First-principles data

## amorphous HfLaAlZrOxNy (Hf:La:Al:Zr = 37:31:25:7, O:N = 78:22)
r2SCAN+rVV10 results
remark: a learned potential made the glass
Cahill-Watson-Pohl minimum thermal conductivity at T = 300 K: 0.86 W/(m K)
high-temperature limit of the Cahill-Pohl minimum thermal conductivity: 0.96 W/(m K)
speed of sound (longitudinal): 4.91 km s⁻¹
shear wave speed: 2.51 km s⁻¹

## amorphous Zr0.55Ta0.21Al0.17Lu0.07O1.985
r2SCAN+rVV10 results
remark: a learned potential made the glass
Cahill-Watson-Pohl minimum thermal conductivity at T = 300 K: 1.0 W/(m K)
high-temperature limit of the Cahill-Pohl minimum thermal conductivity: 1.1 W/(m K)
speed of sound (longitudinal): 5.29 km s⁻¹
shear wave speed: 2.81 km s⁻¹

## amorphous Si–N–H (68 at.% Si, 12 at.% N and 20 at.% H, 2.412 g/cc)
r2SCAN+rVV10 results
remark: a learned potential made the glass
Cahill-Watson-Pohl minimum thermal conductivity at T = 300 K: 1.2 W/(m K)
high-temperature limit of the Cahill-Pohl minimum thermal conductivity: 1.5 W/(m K)
speed of sound (longitudinal): 7.68 km s⁻¹
shear wave speed: 4.32 km s⁻¹

## amorphous SiLaOxNy (Si:La = 65:35, O:N = 45:55)
r2SCAN+rVV10 results
remark: a learned potential made the glass
Cahill-Watson-Pohl minimum thermal conductivity at T = 300 K: 1.0 W/(m K)
high-temperature limit of the Cahill-Pohl minimum thermal conductivity: 1.2 W/(m K)
speed of sound (longitudinal): 5.93 km s⁻¹
shear wave speed: 3.13 km s⁻¹

## amorphous As0.21Se0.79
r2SCAN+rVV10 results
remark: a learned potential made the glass; its conductivities tend to be high
Cahill-Watson-Pohl minimum thermal conductivity at T = 300 K: 0.24 W/(m K)
high-temperature limit of the Cahill-Pohl minimum thermal conductivity: 0.24 W/(m K)
speed of sound (longitudinal): 2.03 km s⁻¹
shear wave speed: 1.08 km s⁻¹

## amorphous As0.35Te0.65
r2SCAN+rVV10 results
remark: a learned potential made the glass; its conductivities tend to be high
Cahill-Watson-Pohl minimum thermal conductivity at T = 300 K: 0.25 W/(m K)
high-temperature limit of the Cahill-Pohl minimum thermal conductivity: 0.25 W/(m K)
speed of sound (longitudinal): 2.24 km s⁻¹
shear wave speed: 1.20 km s⁻¹

## amorphous Hf0.51Al0.34Ti0.15O1.83
r2SCAN+rVV10 results
remark: a learned potential made the glass
Cahill-Watson-Pohl minimum thermal conductivity at T = 300 K: 1.1 W/(m K)
high-temperature limit of the Cahill-Pohl minimum thermal conductivity: 1.2 W/(m K)
speed of sound (longitudinal): 5.45 km s⁻¹
shear wave speed: 2.85 km s⁻¹

## amorphous HfAlOxNy (Hf:Al = 89:11, O:N = 57:43)
r2SCAN+rVV10 results
remark: a learned potential made the glass
Cahill-Watson-Pohl minimum thermal conductivity at T = 300 K: 0.95 W/(m K)
high-temperature limit of the Cahill-Pohl minimum thermal conductivity: 1.1 W/(m K)
speed of sound (longitudinal): 5.03 km s⁻¹
shear wave speed: 2.66 km s⁻¹

## amorphous Al0.62Hf0.24Sc0.14O1.62
r2SCAN+rVV10 results
remark: a learned potential made the glass
Cahill-Watson-Pohl minimum thermal conductivity at T = 300 K: 1.2 W/(m K)
high-temperature limit of the Cahill-Pohl minimum thermal conductivity: 1.4 W/(m K)
speed of sound (longitudinal): 6.14 km s⁻¹
shear wave speed: 3.31 km s⁻¹

## amorphous HfLaSiOxNy (Hf:La:Si = 70:23:7, O:N = 57:43)
r2SCAN+rVV10 results
remark: a learned potential made the glass
Cahill-Watson-Pohl minimum thermal conductivity at T = 300 K: 0.84 W/(m K)
high-temperature limit of the Cahill-Pohl minimum thermal conductivity: 0.92 W/(m K)
speed of sound (longitudinal): 4.69 km s⁻¹
shear wave speed: 2.45 km s⁻¹

## amorphous Si0.65Na0.35O1.475
r2SCAN+rVV10 results
remark: a learned potential made the glass
Cahill-Watson-Pohl minimum thermal conductivity at T = 300 K: 0.93 W/(m K)
high-temperature limit of the Cahill-Pohl minimum thermal conductivity: 1.0 W/(m K)
speed of sound (longitudinal): 5.06 km s⁻¹
shear wave speed: 2.98 km s⁻¹

## amorphous SiBOxNy (Si:B = 94:6, O:N = 18:82)
r2SCAN+rVV10 results
remark: a learned potential made the glass
Cahill-Watson-Pohl minimum thermal conductivity at T = 300 K: 1.6 W/(m K)
high-temperature limit of the Cahill-Pohl minimum thermal conductivity: 2.3 W/(m K)
speed of sound (longitudinal): 9.58 km s⁻¹
shear wave speed: 5.52 km s⁻¹